First-principles data

Task: estimate the HSE06 hybrid DFT result for Al2 Cu1 H1 O4 (space group Pmn2$_1$, #31).
Answer: calculated band gap 4.0 eV

Task: estimate the r2SCAN meta-GGA result for TiTaW6Hg (space group P4/nmm).
Answer: calculated band gap 0.0 eV

Q: What does DD-r2SCANH with spin-orbit coupling give for Be5 Cd2 Hg3 Te10 (space group I$\bar{4}$2d, #122)?
A: The calculated band gap is 1.8 eV.

Task: estimate the HSE06 hybrid DFT result for Bi2 Ga1 O9 V1 Zr1 (space group Cm, #8).
Answer: calculated band gap 2.7 eV

Q: What does DD-r2SCANH with spin-orbit coupling give for Bi3 Li4 Sb1 Se8 (space group P3m1, #156)?
A: The calculated band gap is 1.3 eV.

Task: estimate the HSE06 hybrid DFT result for Al3 C3 La1 (space group Pnma, #62).
Answer: calculated band gap 0.5 eV

Task: estimate the HSE06 hybrid DFT result for Ca4 O9 V2 (space group P2$_1$/c, #14).
Answer: calculated band gap 4.2 eV

Q: What does HSE06 hybrid DFT give for Na2 P2 Si9 (space group P$\bar{4}$m2, #115)?
A: The calculated band gap is 0.3 eV.

Task: estimate the HSE06 hybrid DFT result for Hf1 Hg1 N2 (space group R$\bar{3}$m, #166).
Answer: calculated band gap 1.5 eV

Q: What does r2SCAN+rVV10 give for TaGa2Al (space group I-4m2)?
A: The calculated band gap is 0.0 eV.

Task: estimate the r2SCAN+rVV10 result for Ba3O2Te (space group Immm).
Answer: calculated band gap 2.1 eV

Q: What does DD-RSH-CAM with spin-orbit coupling give for Bi3 Cl10 O10 Y7 (space group Pm, #6)?
A: The calculated band gap is 5.3 eV.